1. D022 Ni3Ta, (001) surface plane, TaNi termination above 2 Ni: r²SCAN work function Φ 4.5 eV
2. Sr3Ru2O7 in I4/mmm, (101) surface, ending in O over Sr and O: r²SCAN work function Φ 4.1 eV
3. Ag2BaGe2 in I4/mmm, (001) surface plane, a half layer of Ag termination above Ge: r²SCAN work function Φ 4.0 eV
4. GaPtBa in P213, (111) surface plane, Ba termination above Ga: r²SCAN work function Φ 3.0 eV
5. Ru2HfY in P4/mmm, (001) surface plane, a half layer of Y termination above Ru: r²SCAN work function Φ 2.5 eV
6. SnZnLa in P63/mmc, (0001) surface plane, La termination above Zn: r²SCAN work function Φ 3.0 eV
7. tetragonal La4310, (001) surface plane, NiO2 termination above La: r²SCAN work function Φ 6.2 eV
8. CuIn2AsS2 in I-4m2, (101) surface, ending in Cu over S: r²SCAN work function Φ 4.3 eV
9. Ti5Si in R32, (10-11) surface plane, a half layer of Ti termination above Ti and Si: r²SCAN work function Φ 3.2 eV
10. Mn2FeGe in F-43m, (111) surface, ending in Mn over Ge: r²SCAN work function Φ 3.3 eV
11. Zn2Au2MgSc in P-3m1, (10-10) surface plane, AuZn termination above AuZn: r²SCAN work function Φ 4.0 eV
12. GaCo4Fe3 in P4/mmm, (101) surface plane, FeGa termination above 2 Co: r²SCAN work function Φ 4.4 eV
13. Cu2AlSe2S in Cc, (110) surface, ending in Cu over Se: r²SCAN work function Φ 5.5 eV
14. TaV4B6 in Cmmm, (001) surface, ending in TaV2B2 over V2B4: r²SCAN work function Φ 4.5 eV
15. Pd2BaSi2 in Cmcm, (001) surface plane, a half layer of Ba termination above Si: r²SCAN work function Φ 1.2 eV
16. Nb5Si3 in P63/mcm, (10-11) surface, ending in half a plane of Nb over Si: r²SCAN work function Φ 3.9 eV
17. Al3AuLa in I4mm, (101) surface plane, a half layer of La termination above Al: r²SCAN work function Φ 3.0 eV
18. La2NiPd3Ga2 in P3m1, (10-11) surface, ending in half a plane of Ga over La: r²SCAN work function Φ 3.1 eV
19. ScDySb in P4/nmm, (101) surface plane, Sc termination above Sb: r²SCAN+rVV10 work function Φ 3.1 eV
20. CrIr3 in Pm-3m, (111) surface, ending in CrIr3 over CrIr3: r²SCAN work function Φ 5.2 eV
21. Y3Cu4Si4 in Immm, (001) surface, ending in half a plane of Y over YSi2: r²SCAN work function Φ 2.4 eV
22. CoFeCrGe in Imm2, (011) surface plane, Co termination above Cr: r²SCAN work function Φ 4.4 eV
23. YPt2Si in Pnma, (010) surface, ending in half a plane of Pt over Pt: r²SCAN work function Φ 4.5 eV
24. Ga2Co3Fe in P-3m1, (10-10) surface plane, FeCo2Ga termination above Co2Ga2: r²SCAN work function Φ 4.4 eV
25. Ba10Cu5O17 in P-1, (001) surface, ending in O over Ba (out of BaO) and Cu: r²SCAN work function Φ 2.8 eV
26. Cu6Fe2SnS8 in P-4m2, (100) surface, ending in Cu2S2 over CuFe2S2: r²SCAN work function Φ 5.8 eV
27. Al2Fe3Cr in Cmmm, (001) surface plane, 3 Fe termination above Cr2Al: r²SCAN work function Φ 3.9 eV
28. Ga12NiHo4 in Im-3m, (100) surface plane, Ga termination above Ho4Ga2: r²SCAN work function Φ 3.5 eV
29. Zn2PtSc in Pmmn, (001) surface plane, 2 Zn termination above Pt: r²SCAN work function Φ 4.4 eV
30. Pa3Sb4 in I-43d, (110) surface plane, Sb termination above Pa: r²SCAN+rVV10 work function Φ 4.2 eV
31. AlNaGe in P4/nmm, (001) surface plane, Na termination above Ge: r²SCAN work function Φ 2.1 eV
32. CuWTi in P4/nmm, (001) surface plane, Cu termination above Cu: r²SCAN work function Φ 3.7 eV